{"compound": "Mo4CrSi3", "space_group": "I4/mcm", "method": "r2SCAN", "remark": "metallic, and in good metals electrons carry most of the heat", "bulk over shear modulus": 1.77, "longitudinal sound speed [km/s]": 7.22, "transverse sound speed [km/s]": 4.10, "mean sound speed [km/s]": 4.56, "Debye temperature [K]": 565, "minimum lattice thermal conductivity [W/(m K)]": 1.5}